Within PET-OMat-S (machine-learned potential), YZrGe [P4/nmm] (remark: without LO-TO splitting) is found to have an ω$_{max}$(Γ) of 226 cm^-1. Sr2SSe [R-3m] was studied in PET-OMAD-S (machine-learned potential) (remark: without LO-TO splitting), where its ω$_{max}$(Γ) equals 207 cm^-1. CsNdO$_2$ [R$\bar{3}$m] (at 8 GPa) was studied in PBEsol (remark: doubtful: the run may have ended in a false, metastable or unconverged electronic or spin state; without LO-TO splitting), where its ω$_{max}$(Γ) equals 447 cm^-1. Al$_4$NPAs$_2$ [P$\bar{4}$2m] (-2% biaxial strain in the (001) plane) was studied in PET-MAD-S 1.6 (machine-learned potential) (remark: without LO-TO splitting), where its ω$_{max}$(Γ) equals 525 cm^-1.